First-principles data

## La2Ni9Si6 in P6/mmm
DFT (PBE) results
lattice constant a: 5.307 Å
lattice constant c: 10.61 Å

## fluorite-type platinum dialuminide in Fm3̄m, cubic, biaxial ε∥ = -1%, (001) plane
MS2 results
density of states within about 0.2 eV of the Fermi level: 0.385 states/eV per atom
mean Fermi velocity: 10.04 10⁵ m/s